Computed values

r2SCAN predicts that Tc on Al's site in wurtzite AlN in P63mc (charge 0) (remark: such values missed their lab check, which had only other elements) has an initial-state Al 2p core-level binding-energy shift relative to the perfect crystal, averaged over 3 atoms 2.8 Å from the defect center of 0.01 eV, an initial-state Al 2p core-level binding-energy shift relative to the perfect crystal, averaged over 6 atoms 3.2 Å from the defect center of -0.04 eV, an initial-state Al 2p core-level binding-energy shift relative to the perfect crystal, averaged over 3 atoms 3.3 Å from the defect center of -0.11 eV and an Al 2p initial-state CLS (binding-energy scale, perfect-crystal reference) of one atom at a distance of 4.6 Å from the defect centre of 0.32 eV.

r2SCAN predicts that a C–N defect pair (C(Al)–N(O)) in α-Al2O3 in R-3c (q = -2) (remark: such values missed their lab check, which had only other elements) has an Al 2p initial-state CLS (binding-energy scale, perfect-crystal reference) of one atom at a distance of 2.2 Å from the defect centre of -0.62 eV, an Al 2p initial-state CLS (binding-energy scale, perfect-crystal reference) of one atom at a distance of 2.3 Å from the defect centre of -0.60 eV, an Al 2p initial-state CLS (binding-energy scale, perfect-crystal reference) of one atom at a distance of 2.4 Å from the defect centre of -0.42 eV, an Al 2p initial-state CLS (binding-energy scale, perfect-crystal reference) of one atom at a distance of 3.3 Å from the defect centre of -1.33 eV and an Al 2p initial-state CLS (binding-energy scale, perfect-crystal reference) of one atom at a distance of 3.7 Å from the defect centre of -1.14 eV.